Task: estimate the PBEsol result for monoclinic La5P4Sb (C2/m).
Answer: lowest zone-centre optic mode frequency (negative when imaginary) 72.78 cm-1

Task: estimate the EAM (force field) result for tetragonal CuAg (P4/nmm).
Answer: volume per atom 14.4 Å³/atom

Q: What does rMS-RPBEl give for CaMg2CdTe3Se (Immm)?
A: The effective mass of electrons is 0.25 m_e.

Q: What does HSE06 give for a Ta substitutional on Ca (site 2 of 2) in two-layer pseudowollastonite (calcium metasilicate) (sublattice concentration 1/6)?
A: The theoretical largest energy gap near the Fermi level is 4.832 eV, the theoretical energy gap between occupied and unoccupied states is 1.272 eV and the net spin magnetisation per cell is 3 Bohr magnetons.

Task: estimate the HISS+SOC result for a (110)-oriented cubic RbCs2AsF6 surface (Fm-3m) (t_film = 10.0 Å).
Answer: theoretical minimum direct band gap 5.229 eV

Task: estimate the r2SCAN result for monoclinic Mg2HgS2Se (Cm).
Answer: hole effective mass (harmonic mean over directions) 0.358 m_e, G_Hill 17.28 GPa, Young's modulus (Voigt–Reuss–Hill average) 46.96 GPa, Poisson's ratio from the Hill-averaged bulk and shear moduli 0.359, v_L (polycrystal) 4.238 km/s and transverse elastic wave velocity in the polycrystal 1.988 km/s

Task: estimate the HSE06 result for tetragonal InIr4La2As3 (P-4m2).
Answer: density of states within about 0.4 eV of the Fermi energy 0.351 states/eV per atom

Q: What does r2SCAN give for a (11-20)-oriented trigonal Al4N2PAs surface (P3m1) (t_film = 3.5 Å)?
A: The average nearest-neighbour interatomic distance is 1.982 angstrom, the height difference between the highest and lowest nuclei in the film is 2.946 angstrom and the minimum distance between any two atoms is 1.779 angstrom.